DFT results

compound  system  functional  remark  shortest Zr-N distance from the solute [Å]  shortest Zr-Mo distance from the solute [Å]  shortest Zr-Ti distance from the solute [Å]  Bader charge of the Zr solute [e]  Hirshfeld magnetic moment of the Zr solute [μB]  Voronoi volume of the Zr solute [Å³]
Zr at the coincidence interface of Mo(001) with TiN(001)  most stable site, one solute atom per 0.79 nm², matched at 8:9 surface cells, rotated by 45°, TiN strained by -0.7% and -0.7%  r2SCAN meta-GGA  an idealized interface, with no sites tried inside the TiN  2.35  2.88  3.17  1.46  0.00  18.5